First-principles data

RPBE ΔSCF on r2SCAN+rVV10 geometries run on clean (0001) surface of ruthenium, surface Ru atom (bonded to H and 9 Ru; level with the adsorbate-free surface's top heavy atom; one of 4 alike) beside reacted H2 (split into 2 × H (on Ru)), coverage 0.99 per nm² (remark: other products may be lower) finished: ruthenium 3d5/2 electron binding energy below the Fermi level after calibration against a single experimental peak = 279.68 eV, E_B(Ru 3d5/2) − E_B(substrate Ru 3d5/2) = -0.31 eV